First-principles data

We ran GGA-PBE on CoSBr (space group Pmmn) and found that its mean density of states in a window of roughly ±0.2 eV centred on EF is 0.272 states/eV per atom. We ran r2SCAN+D3(BJ)-ATM on As2Te3 (space group C2/m) (remark: doubtful) and found that its computed energy of the lowest unoccupied state relative to the highest occupied state is 0.589 eV. When the ordered Cd₀.₅Zn₀.₅Te (112̄0) surface (space group P3m1) (6.6-Å-thick slab) is calculated with PBE0@PBE, the computed Eg (direct) is 3.378 eV. When a (100) film of TiAl₃ (titanium trialuminide) (film thickness ~10 Å) is calculated with GGA-PBE, the mean density of states in a window of roughly ±0.2 eV centred on EF is 0.723 states/eV per atom. We ran rev-vdW-DF2 on CuSb4AlTe8 (space group C2/m) and found that its formation energy from the elements is -0.1 eV atom⁻¹. We ran GGA-PBE on Cd4S2SeTe (space group R3m) and found that its computed energy of the lowest unoccupied state relative to the highest occupied state is 0.000 eV. We ran CHGNet 0.3.0 (machine-learned potential) on the PtCoFe (112̄0) surface (space group P3m1) (6.6-Å-thick slab) and found that its surface energy γ is 1.3 J/m2. When the chalcopyrite magnesium silicon nitride (110) surface (space group I4̄2d) (8.1-Å-thick slab) is calculated with GGA-PBEsol, the electron affinity is 2.8 eV.